First-principles data

Calculations on Ag7Cu in #225 (+2% isotropic strain within the (100) plane) with MACE-MPA-0 (machine-learned potential) yield a cell volume per atom of 17.8 Å3/atom.
With HSE06+D3(BJ), we obtain for Cu2Te in Cmcm (remark: doubtful: it relaxed to a cell whose proportions differ from the given one's by over 8%) a cell volume per atom of 18.4 Å3/atom.